DFT-HSE06 gives V substituting for Ti in ZnTiN2 (Pna21) (1 in 8) (remark: doubtful: it includes the strain energy of another functional's geometry) a ΔE_sub of 1.5 eV. r2SCAN+SOC predicts that a tantalum-on-titanium substitution in B11 TiAg (No. 129) (1 in 16) (remark: doubtful: it includes the strain energy of another functional's geometry) has a ΔE_sub of 0.5 eV. r2SCAN+rVV10 predicts that a boron-on-nitrogen substitution (next to 6 Mo) in NbMo2CrN4 (No. 156) (1 in 16) has a ΔE_sub of 0.5 eV. DFT-PBEsol predicts that a nickel-on-silicon substitution (3-fold site) in LaPtSi2 (No. 15) (1 in 16) has a ΔE_sub of 0.9 eV.